First-principles data

Task: estimate the r²SCAN result for tetragonal Pd2Tl2O5 in P42/mmc (remark: the magnetic order is undecided).
Answer: magnetization M 0.04 Bohr magnetons per atom

Task: estimate the HSE result for CsSbTe4 in P21/m.
Answer: calculated band gap 0.00 eV

Task: estimate the r²SCAN result for orthorhombic Ti4CsGe2Si2Te4 in Cmm2.
Answer: modulus of rigidity (G) 28 GPa and modulus of elasticity 68 GPa

Q: What does r²SCAN give for Ni2RuAl3 in P4/mmm?
A: The magnetization M is 0.00 Bohr magnetons per atom.